{"formula": "LaCuO3", "sg": "Pbcm", "case": "(010) surface, 12.6 Å film", "xc": "HISS", "E_vac − E_VBM [eV]": 6.23}
{"formula": "Hf2ZrTiSe8", "sg": "C2/m", "case": "sheet, 3 layers", "xc": "rVV10", "E_vac − E_VBM [eV]": 5.61}
{"formula": "trigonal potassium hexahydridosilicate (112̄0) surface", "case": "slab thickness = 7.9 Å", "xc": "HISS", "E_vac − E_VBM [eV]": 4.76}
{"formula": "RbCrCl3", "sg": "C2/c", "case": "(110) surface, 12.0 Å film", "xc": "r2SCAN+rVV10", "remark": "not the ground state", "E_vac − E_VBM [eV]": 3.81}
{"formula": "TiPtSe4", "case": "sheet", "xc": "vdW-DF3-opt1", "E_vac − E_VBM [eV]": 5.54}
{"formula": "AgGaOS (110) surface", "sg": "P2₁/c", "case": "slab thickness = 9.2 Å", "xc": "vdW-DF2", "E_vac − E_VBM [eV]": 5.97}
{"formula": "calcium zinc oxysulfide (112̄0) surface", "sg": "P6₃mc", "case": "slab thickness = 7.5 Å", "xc": "HSEsol", "E_vac − E_VBM [eV]": 6.01}
{"formula": "CdHg2Zn2Te5", "sg": "I-4m2", "case": "(100) surface, 4.5 Å film", "xc": "vdW-DF3-opt2", "E_vac − E_VBM [eV]": 5.24}
{"formula": "CsAuTe (001) surface", "sg": "Pmma", "case": "slab thickness = 7.3 Å", "xc": "PBEsol", "E_vac − E_VBM [eV]": 3.51}
{"formula": "RbScHgBr₆ (112̄0) surface", "sg": "P312", "case": "slab thickness = 7.1 Å", "xc": "r2SCAN+D3(BJ)", "E_vac − E_VBM [eV]": 7.26}
{"formula": "LaSO (110) surface", "sg": "Cmce", "case": "slab thickness = 10.7 Å", "xc": "PBEsol", "E_vac − E_VBM [eV]": 3.54}
{"formula": "NaCdAs", "sg": "Pnma", "case": "(001) surface, 8.0 Å film", "xc": "SG4", "E_vac − E_VBM [eV]": 3.00}